First-principles data

a-Al2O3 functionalized with OH at 7.2 groups/nm², S atom (in CH3O3S; bonded to 3 O and C) of reacted MeSO3H (split into CH3O3S (on Al) and H (on O)), adsorbed at an areal density of 0.90/nm² / HSE06 ΔSCF on r²SCAN+rVV10 geometries (remark: its lab check passed, but had no case like this; one small patch, and a learned potential made the glass; the surface is metastable, as it has a lower form; other products may be lower) / S 2p3/2 XPS binding energy referred to the vacuum level of the surface before adsorption and calibrated to a single measured peak: 174.18 eV
clean (110) surface of tungsten, S atom (bonded to H and C, and to 2 W of the surface) of intact adsorbed EtSH, adsorbed at an areal density of 0.88/nm² / RPBE ΔSCF on r²SCAN+rVV10 geometries (remark: its lab check passed, but had no case like this; at best metastable, as a reacted form is lower) / S 2p3/2 binding energy (referenced to the Fermi level, calibrated to one measured line): 164.09 eV
clean (111) surface of copper, S atom (bonded to 2 C, and to Cu of the surface) of intact adsorbed thiophene, adsorbed at an areal density of 1.14/nm² / PBEsol ΔSCF on r²SCAN+rVV10 geometries (remark: its lab check passed, but had no case like this) / S 2p3/2 binding energy (referenced to the Fermi level, calibrated to one measured line): 164.19 eV
hydroxylated bixbyite In2O3(111) surface with 3.4 bridging OH groups per nm², S atom (in C2H5S; bonded to C, and to In of the surface; accepting 2 H bonds from O) of reacted EtSH (split into C2H5S (on In) and H (on O)), adsorbed at an areal density of 0.56/nm² / PBEsol ΔSCF on r²SCAN+rVV10 geometries (remark: its lab check passed, but had no case like this; other products may be lower) / S 2p3/2 XPS binding energy referred to the vacuum level of the surface before adsorption and calibrated to a single measured peak: 166.02 eV
Ru(0001) surface with a 1/4 ML p(2×2) oxygen adlayer in hcp hollow sites, S atom (bonded to H and C, and to Ru of the surface; donating an H bond to O) of intact adsorbed PhSH, adsorbed at an areal density of 0.99/nm² / PBEsol ΔSCF on r²SCAN+rVV10 geometries (remark: its lab check passed, but had no case like this; at best metastable, as a reacted form is lower) / S 2p3/2 binding energy (referenced to the Fermi level, calibrated to one measured line): 163.51 eV
α-cristobalite SiO2(101) with 4.9 Q³ silanols/nm², S atom (in C12H15HfS; bonded to H and Hf; accepting 2 H bonds from O) of the adsorbed product of the step O-Hf(MeCp)2(OMe)* + H2S → O-Hf(MeCp)2(SH)* + MeOH (earlier: Hf(MeCp)2Me(OMe) binds at O-H and loses Me as CH4), adsorbed at an areal density of 0.61/nm² / PBEsol ΔSCF on r²SCAN+rVV10 geometries (remark: its lab check passed, but had no case like this; the product may have lower forms) / S 2p3/2 XPS binding energy referred to the vacuum level of the surface before adsorption and calibrated to a single measured peak: 167.94 eV
Mo(110)-(2×1) with 0.5 ML of O in threefold hollow sites, S atom (bonded to H and C, and to Mo of the surface) of intact adsorbed PhSH, adsorbed at an areal density of 0.89/nm² / r²SCAN ΔSCF on r²SCAN+rVV10 geometries (remark: its lab check passed, but had no case like this) / S 2p3/2 binding energy (referenced to the Fermi level, calibrated to one measured line): 163.92 eV
monoclinic HfO2(-111) hydroxylated to 2.3 bridged and 2.3 terminal OH groups/nm², S atom (bonded to H and C, and to Hf of the surface; donating an H bond to O) of intact adsorbed EtSH, adsorbed at an areal density of 0.76/nm² / r²SCAN ΔSCF on r²SCAN+rVV10 geometries (remark: its lab check passed, but had no case like this) / S 2p3/2 XPS binding energy referred to the vacuum level of the surface before adsorption and calibrated to a single measured peak: 168.17 eV
bare monoclinic ZrO2(-111), S atom (bonded to H and C, and to Zr of the surface; donating an H bond to O) of intact adsorbed EtSH, coverage 0.75 per nm² / r²SCAN ΔSCF on r²SCAN+rVV10 geometries (remark: its lab check passed, but had no case like this) / S 2p3/2 XPS binding energy referred to the vacuum level of the surface before adsorption and calibrated to a single measured peak: 168.30 eV
bare CoSi2(111), ending in a Si-Co-Si trilayer, S atom (bonded to O and 2 Cl, and to Co of the surface) of intact adsorbed SOCl2, coverage 0.91 per nm² / r²SCAN ΔSCF on r²SCAN+rVV10 geometries (remark: its lab check passed, but had no case like this; at best metastable, as a reacted form is lower) / S 2p3/2 binding energy (referenced to the Fermi level, calibrated to one measured line): 165.55 eV
clean (111) surface of iridium, S atom (bonded to 4 F, and to Ir of the surface) of intact adsorbed SF4, adsorbed at an areal density of 0.98/nm² / r²SCAN ΔSCF on r²SCAN+rVV10 geometries (remark: its lab check passed, but had no case like this; at best metastable, as a reacted form is lower) / S 2p3/2 binding energy (referenced to the Fermi level, calibrated to one measured line): 168.41 eV
bare Rh(111), S atom (bonded to 4 F, and to 2 Rh of the surface) of intact adsorbed SF4, coverage 1.01 per nm² / PBEsol ΔSCF on r²SCAN+rVV10 geometries (remark: its lab check passed, but had no case like this) / S 2p3/2 binding energy (referenced to the Fermi level, calibrated to one measured line): 166.63 eV
bare (100)-oriented silicon surface with asymmetric dimers in a primitive (2×2) pattern, S atom (bonded to 4 F, and to 2 Si of the surface) of intact adsorbed SF4, adsorbed at an areal density of 0.85/nm² / PBEsol ΔSCF on r²SCAN+rVV10 geometries (remark: its lab check passed, but had no case like this; at best metastable, as a reacted form is lower; less sure, as electrons probably drifted into a level that the hole pulls down) / S 2p3/2 XPS binding energy referred to the vacuum level of the surface before adsorption and calibrated to a single measured peak: 171.90 eV
zinc-blende ZnS(110), with one H2S for each top Zn, a third of them split into SH and H, surface S atom (bonded to H and Zn, and to Hf of the adsorbate; accepting an H bond from S, donating an H bond to S; level with the adsorbate-free surface's top heavy atom) beside the adsorbed product of the step S-H* + Hf(NMe2)4 → S-Hf(NMe2)3* + HNMe2, adsorbed at an areal density of 0.82/nm² / HSE06 ΔSCF on r²SCAN+rVV10 geometries (remark: its lab check passed, but had no case like this; the surface is metastable, as it has a lower form; the product may have lower forms) / S 2p3/2 XPS binding energy referred to the vacuum level of the surface before adsorption and calibrated to a single measured peak: 166.67 eV / ΔBE(S 2p3/2) vs. the substrate peak: 0.31 eV
gaseous dimethyl sulfide (Me2S), S atom (bonded to 2 C), isolated molecule / RPBE ΔSCF on r²SCAN+rVV10 geometries / S 2p3/2 core-electron binding energy (CEBE) relative to vacuum after calibration to a single measured line: 168.92 eV / S 2p3/2 binding energy shift relative to S bonded to 2 H in gas-phase H2S: -1.28 eV
clean AlN(10-10) surface, S atom (in C2H5S; bonded to C, and to 2 Al of the surface) of reacted EtSH (split into C2H5S (on Al) and H (on N)), adsorbed at an areal density of 1.08/nm² / HSE06 ΔSCF on r²SCAN+rVV10 geometries (remark: its lab check passed, but had no case like this; other products may be lower) / S 2p3/2 XPS binding energy referred to the vacuum level of the surface before adsorption and calibrated to a single measured peak: 166.99 eV